Calculated properties

Hf3IrAl3Si2 (P-62m) / DFT (r2SCAN) / reflectivity at 450 nm 47 % / reflectivity at 550 nm 55 % / reflectivity at 633 nm 54 % / reflectivity at 650 nm 53 %
C<sub>4</sub>H<sub>6</sub>MnO<sub>5</sub> (Pna2<sub>1</sub>) / r2SCAN+U+rVV10 / average electron effective mass 3.00 mₑ
C6H7BrN2O3Pb (P21/c) / r2SCAN+rVV10 shifted to the HSE06 gap / static index of refraction (electronic only) 1.84 / clamped-ion dielectric permittivity ε(∞) 3.39 / optical constant n at 589 nm 1.89 / Δn(λ → ∞) 0.141 / birefringence at 589 nm 0.157 / V<sub>d</sub> 20
fayalite (Fe<sub>2</sub>SiO<sub>4</sub>) / r2SCAN+U / m*<sub>DOS</sub> (electrons) 1.6 mₑ / 300 K effective density of conduction-band states N<sub>C</sub> 5e+19 cm^-3 / energy offset of the next same-spin conduction band 0.20 eV / hole eff. mass 33 mₑ / valence band DOS mass 16 mₑ / hole effective density of states (Nv) at room temperature 1.6e+21 cm^-3